RPBE ΔSCF on r2SCAN+rVV10 geometries predicts that an O atom (bonded to C and Ge, and to Cu of the surface; O-C 1.43 Å, O-Ge 1.87 Å, O-surface Cu 2.04 Å) of intact adsorbed Ge(OMe)4 on bare Cu(111) (coverage 1.14 per nm²) (remark: its lab check passed, but had no case like this; at best metastable, as a reacted form is lower) has an O 1s binding energy (referenced to the Fermi level, calibrated to one measured line) of 531.11 eV. PBEsol ΔSCF on r2SCAN+rVV10 geometries gives a surface O atom (bonded to Si, and to Zr of the adsorbate; 0.2 Å below the adsorbate-free surface's top heavy atom; one of 3 alike) beside the adsorbed product of the step O-H* + (O)2Zr(NMe2)2* → (O)3Zr(NMe2)* + HNMe2 (earlier: Zr(NMe2)4 binds at O-H and loses NMe2 as HNMe2, then the grafted group loses NMe2 as HNMe2 to another O-H) on amorphous SiO2 with 4.1 OH per nm² (coverage 0.69 per nm²) (remark: its lab check passed, but had no case like this; one small patch, and a learned potential made the glass; the surface is metastable, as it has a lower form; the product may have lower forms) an O 1s binding energy (referenced to the vacuum level of the adsorbate-free surface, calibrated to one measured line) of 536.96 eV and a ΔBE(O 1s) vs. the substrate peak of -1.20 eV. PBEsol ΔSCF on r2SCAN+rVV10 geometries gives an O atom (bonded to H and C, and to Hf of the surface; donating an H bond to O) of intact adsorbed HCOOH on bare (001) surface of monoclinic HfO2 (coverage 0.95 per nm²) (remark: its lab check passed, but had no case like this; the surface is metastable, as it has a lower form; at best metastable, as a reacted form is lower; a bond of the surface opens) an O 1s binding energy (referenced to the vacuum level of the adsorbate-free surface, calibrated to one measured line) of 538.89 eV and a ΔBE(O 1s) vs. the substrate peak of 2.71 eV. PBEsol ΔSCF on r2SCAN+rVV10 geometries gives a surface O atom (bonded to 2 H and Zn; donating 2 H bonds to O; 0.6 Å above the adsorbate-free surface's top heavy atom) beside reacted HCOOH (split into OH (on Zn) and CHO (on O and Zn)) on hydroxylated (0001) slab of wurtzite ZnO (bridging OH: 5.6 nm⁻²) (coverage 0.92 per nm²) (remark: the slab has an unscreened polarization field; the slab's own field lowers the top's lines by roughly 0.2 eV against the substrate's; other products may be lower) an O 1s binding energy (referenced to the vacuum level of the adsorbate-free surface, calibrated to one measured line) of 536.20 eV and a ΔBE(O 1s) vs. the substrate peak of 2.67 eV. r2SCAN ΔSCF on r2SCAN+rVV10 geometries gives a surface O atom (bonded to 2 Al, and to Si of the adsorbate; 0.2 Å above the adsorbate-free surface's top heavy atom) beside reacted SiMe3(NMe2) (split into C4H12NSi (on Al and O) and CH3 (on Al)) on pristine am-Al2O3 surface (coverage 0.90 per nm²) (remark: its lab check passed, but had no case like this; one small patch, and a learned potential made the glass; other products may be lower) an O 1s binding energy (referenced to the vacuum level of the adsorbate-free surface, calibrated to one measured line) of 537.60 eV, a ΔBE(O 1s) vs. the substrate peak of 0.73 eV, an O 1s initial-state shift vs. the substrate line of 0.67 eV and a final-state component of the O 1s CLS (referenced to the substrate line) of 0.06 eV. r2SCAN ΔSCF on r2SCAN+rVV10 geometries gives an O atom (in C11H19O2Ti; bonded to H and Ti, and to Ti of the surface) of the adsorbed product of the step O-Ti(C5Me5)(OMe)2* + H2O → O-Ti(C5Me5)(OH)(OMe)* + MeOH (earlier: Ti(C5Me5)(OMe)3 binds at O-H and loses OMe as MeOH) on OH-terminated anatase TiO2(001) (4.7 terminal OH nm⁻²) (coverage 0.78 per nm²) (remark: its lab check passed, but had no case like this; the real surface's full reconstruction is left out; the product may have lower forms) an O 1s binding energy (referenced to the vacuum level of the adsorbate-free surface, calibrated to one measured line) of 537.56 eV, a ΔBE(O 1s) vs. the substrate peak of 1.91 eV, an O 1s initial-state shift vs. the substrate line of 0.66 eV and a final-state component of the O 1s CLS (referenced to the substrate line) of 1.25 eV. PBEsol ΔSCF on r2SCAN+rVV10 geometries predicts that a surface O atom (bonded to H and 2 Ga; level with the adsorbate-free surface's top heavy atom) beside the adsorbed product of the step NH3 → NH2* + H* (NH3 dissociates at a bond to H) on bare β-Ga2O3 (010) surface (coverage 0.73 per nm²) (remark: its lab check passed, but had no case like this; the surface is metastable, as it has a lower form; the product may have lower forms) has an O 1s binding energy (referenced to the vacuum level of the adsorbate-free surface, calibrated to one measured line) of 538.54 eV and a ΔBE(O 1s) vs. the substrate peak of 2.11 eV. PBEsol ΔSCF on r2SCAN+rVV10 geometries predicts that a surface O atom (bonded to Ga and Zn, and to Sn of the adsorbate; 0.7 Å below the adsorbate-free surface's top heavy atom) beside the adsorbed product of the step O-Sn(NMe2)3* + H2O → O-Sn(NMe2)2(OH)* + HNMe2 (earlier: Sn(NMe2)4 binds at O-H and loses NMe2 as HNMe2) on amorphous InGaZnO4 bearing 6.9 OH groups per square nanometer (coverage 0.86 per nm²) (remark: its lab check passed, but had no case like this; one small patch, and a learned potential made the glass; the surface is metastable, as it has a lower form; the product may have lower forms) has an O 1s binding energy (referenced to the vacuum level of the adsorbate-free surface, calibrated to one measured line) of 535.10 eV and a ΔBE(O 1s) vs. the substrate peak of 0.46 eV. r2SCAN ΔSCF on r2SCAN+rVV10 geometries gives an O atom (in C3NiO3; bonded to C; one of 3 alike) of the adsorbed product of the step Ni(CO)4 → Ni(CO)3* + CO on NH2/NH-terminated β-Si3N4(0001) with 6.0 NH2 nm⁻² and 6.0 NH nm⁻² (coverage 0.67 per nm²) (remark: its lab check passed, but had no case like this; the product may have lower forms; less sure, as electrons probably drifted into a level that the hole pulls down) an O 1s binding energy (referenced to the vacuum level of the adsorbate-free surface, calibrated to one measured line) of 537.52 eV. HSE06 ΔSCF on r2SCAN+rVV10 geometries gives a surface O atom (bonded to 2 Zr, and to Ti of the adsorbate; 0.9 Å below the adsorbate-free surface's top heavy atom; one of 2 alike) beside the adsorbed product of the step O-H* + Ti(OiPr)4 → O-Ti(OiPr)3* + iPrOH on hydroxylated (001) face of monoclinic-phase ZrO2 bearing 7.5 bridging OH groups per square nanometer (coverage 0.93 per nm²) (remark: its lab check passed, but had no case like this; the product may have lower forms) an O 1s binding energy (referenced to the vacuum level of the adsorbate-free surface, calibrated to one measured line) of 534.67 eV and a ΔBE(O 1s) vs. the substrate peak of -0.37 eV. HSE06 ΔSCF on r2SCAN+rVV10 geometries gives a surface O atom (bonded to H and 2 La, and to Zr of the adsorbate; donating an H bond to O; level with the adsorbate-free surface's top heavy atom; one of 2 alike) beside the adsorbed product of the step O-H* + ZrCl4 → O-ZrCl3* + HCl on (0001) face of hexagonal-phase La2O3 after hydroxylation, with OH at an areal density of 10.0 nm⁻² (coverage 0.83 per nm²) (remark: its lab check passed, but had no case like this; one of several forms of this termination; the surface is metastable, as it has a lower form; the product may have lower forms; a little less sure, as it converged slowly) an O 1s binding energy (referenced to the vacuum level of the adsorbate-free surface, calibrated to one measured line) of 534.63 eV. PBEsol ΔSCF on r2SCAN+rVV10 geometries predicts that a surface O atom (bonded to 2 Sn, and to Ga of the adsorbate; 0.7 Å below the adsorbate-free surface's top heavy atom) beside the adsorbed product of the step O-H* + GaMe3 → O-GaMe2* + CH4 on hydroxylated rutile SnO2(110), with 4.7 terminal OH and 4.7 bridging OH per nm² (coverage 0.78 per nm²) (remark: its lab check passed, but had no case like this; the product may have lower forms) has an O 1s binding energy (referenced to the vacuum level of the adsorbate-free surface, calibrated to one measured line) of 536.01 eV and a ΔBE(O 1s) vs. the substrate peak of 0.07 eV.